Simulation summary

- AgGa₂AsSe₂ in I-4m2, (100) face, 4.0 Å film: WC (remark: doubtful: it includes the strain energy of another functional's geometry) E_surf 0.5 J/m^2
- LaTa₄O₁₂ in Im-3m, Nb atom occupying a Ta lattice site (Nb_{Ta}), 1 in 8: r²SCAN+SOC near-Fermi-level density of states (DOS, window half-width ≈ 0.4 eV) 0.379 states/eV per atom
- YRhAu2 in P4/mmm: DFT (r2SCAN) near-Fermi-level density of states (DOS, window half-width ≈ 0.4 eV) 0.178 states/eV per atom
- SrWO4 in C2/c, Fe substituting for W, 1 in 4: DFT-PBEsol (remark: doubtful: it relaxed to a cell whose proportions differ from the given one's by over 8%) total spin moment per cell 2 μB, highest spin moment of any atom 1.235 μB
- ScPdP in P31m, Au substituting for Pd, 1 in 9: HISS (remark: doubtful: the average over energy may be far from the value at the Fermi level itself, and can even change the other way) near-Fermi-level density of states (DOS, window half-width ≈ 0.4 eV) 0.135 states/eV per atom
- NiSn₂ in Pnma, (100) face, 10.1 Å film: DFT (r2SCAN) near-Fermi-level density of states (DOS, window half-width ≈ 0.2 eV) 0.587 states/eV per atom
- GeRhTe₃ in R-3, nanosheet, 2 layers: HSE06+D3 electron affinity (EA) 4.2 eV
- CaHI in P4/nmm, sheet, 3 layers: TASK electron affinity (EA) 1.8 eV
- Na₅LiBi₂O₈ in Cmmm: DFT (LDA) electron band mass 0.43 m0
- Fe₂CoPtNi₈ in P2/m: DFT-PBEsol near-Fermi-level density of states (DOS, window half-width ≈ 0.4 eV) 1.083 states/eV per atom, spin polarization around the Fermi energy -49.02 %, highest spin moment of any atom 2.804 μB
- Mg2BeCdS4 in R3m, neutral Mg-on-Be antisite (site 1 of 2), 64-atom cell, from the pure elements: DFT (r2SCAN) formation energy -1.5 eV
- FeCo3Pd3 in Imm2, (100) surface, 5.3 Å film: DFT (LDA) (remark: doubtful: it includes the strain energy of another functional's geometry) E_surf 2.7 J/m^2
- Ba₂SrNb₂O₈ in R-3m: DFT (r2SCAN) ρ_calc 5.083 g cm⁻³, mean nearest-neighbour distance 2.008 Å, lattice constant a 6.030 Å, c-axis length 21.04 Å, average distance from Ba to its 4 nearest neighbors 2.658 Å, average distance from Sr to its 4 nearest neighbors 2.679 Å
- Ca₂Pt₂In in C2/c, (100) face, 19.3 Å film: DFT-PBEsol near-Fermi-level density of states (DOS, window half-width ≈ 0.2 eV) 0.435 states/eV per atom
- Ti₅Si₃O in P6₃/mcm, neutral N at an interstitial site (Nᵢ), 36-atom cell: HISS near-Fermi-level density of states (DOS, window half-width ≈ 0.4 eV) 0.320 states/eV per atom
- AgCu₂SbSe₄ in I-42m, neutral antisite Ag on the Se sublattice (Ag_{Se}), 32-atom cell: SG4 near-Fermi-level density of states (DOS, window half-width ≈ 0.4 eV) 0.288 states/eV per atom
- In₂Ga₂Se₃Te, neutral vacant Se site (Va_{Se}) (site 3 of 3) in a sheet, 32-atom cell: hybrid DFT (HSE06) calculated widest gap in the density of states around E_F 1.575 eV, calculated energy separation between the highest filled and lowest empty states 1.575 eV
- AsOF in P2₁: HSE06+D3(BJ) calculated widest gap in the density of states around E_F 4.932 eV, calculated energy separation between the highest filled and lowest empty states 4.932 eV
- ZrSnS₂Te₂ in P3m1, W atom occupying a Sn lattice site (W_{Sn}) (next to 6 Te), 1 in 8: DFT (r2SCAN) (remark: doubtful: it includes the strain energy of another functional's geometry) substitutional energy 0.8 eV
- YPt4Ge in Pmma, (001) surface, 13.7 Å film: r²SCAN+SOC near-Fermi-level density of states (DOS, window half-width ≈ 0.2 eV) 0.414 states/eV per atom
- RhCo₄Ga₅ in P4/mmm, neutral vacant Rh site (Va_{Rh}), 40-atom cell, from the pure elements: SevenNet-l3i5 (machine-learned potential) formation energy 1.3 eV
- RuIn3 in P42/mnm, (100) surface, 10.5 Å film: HSE12s (remark: doubtful: the run may have ended in a false, metastable or unconverged electronic or spin state) work function φ 4.0 eV
- In₅Ga₃Te₄Se₄ in Cm, nanosheet, 1 layer: rVV10 calculated lowest direct bandgap 0.869 eV
- Mn₃Co₂IrSi₆ in C2/m: MACE-MPA-0 (machine-learned potential) formation energy from the elements -0.4 eV/atom
- BaRhTeO₆ in P312: DFT-PBEsol near-Fermi-level density of states (DOS, window half-width ≈ 0.2 eV) 0.562 states/eV per atom, spin polarization around the Fermi energy -85.48 %, arithmetic mean of the Voigt and Reuss shear moduli 35.50 GPa, VRH Young's modulus 95.02 GPa, elastic stiffness c11 189.9 GPa, elastic stiffness c12 107.7 GPa
- Mg4In5Ga in P-1, (001) surface, 13.5 Å film: MS-PBEl (remark: doubtful) near-Fermi-level density of states (DOS, window half-width ≈ 0.2 eV) 0.378 states/eV per atom
- LaYCu₄O₈ in I-4: optPBE-vdW near-Fermi-level density of states (DOS, window half-width ≈ 0.4 eV) 0.390 states/eV per atom, spin polarization around the Fermi energy 18.48 %, highest spin moment of any atom 0.236 μB
- D019 Fe₃Ga, Ni atom occupying a Fe lattice site (Ni_{Fe}), 1 in 18: DFT-PBEsol substitutional energy -0.1 eV
- Sc₂Co₃In in P6₃/mmc: DFT-PBEsol (remark: doubtful) net magnetic moment μ 0.3 Bohr magnetons per atom
- Ca₁₀Bi₄O₃ in I4/mmm, N atom occupying an O lattice site (N_{O}) (6-fold site), 1 in 6: hybrid DFT (HSE06) (remark: doubtful) near-Fermi-level density of states (DOS, window half-width ≈ 0.4 eV) 0.275 states/eV per atom
- Sc₄SiPS₂ in I-4m2: DFT-PBEsol formation energy from the elements -1.6 eV/atom
- Ti₁₂AgZn₃ in P4/mmm, neutral vacant Ti site (Va_{Ti}) (site 4 of 5), 32-atom cell, from the pure elements: DFT (LDA) (remark: doubtful: it includes the strain energy of another functional's geometry) formation energy 2.4 eV